* (101)-oriented alpha-cristobalite SiO2 with 4.9 Q3 Si-OH surface sites per nm², band of the Si-O stretch of OH bonded to Hf and Si (one mode per cell) at the reacting site after the step Hf-O-H* + TiCl4 → Hf-O-TiCl3* + HCl (earlier: HfCl4 binds at O-H and loses Cl as HCl, then H2O replaces the grafted group's Cl with OH, releasing HCl (three times)), in-plane cell area of 1.6 nm²: r2SCAN+rVV10 (remark: not checked against measurements; the product may have lower forms; less sure, as it couples to atoms that were held) IR intensity per cell with the field normal to the surface 0.5 km/mol